We ran HSE06 on oxygen vacancy (V_O) close to the interface between amorphous HfO₂ and amorphous In₂O₃ (2.6 Å deep in the a-In₂O₃ layer measured from interface 2, bonded to 4 In) (remark: one site in one model; shallow levels aren't counted; a lower structure may be missing) and found that its stable charge across the gap of amorphous In2O3 is 2 e.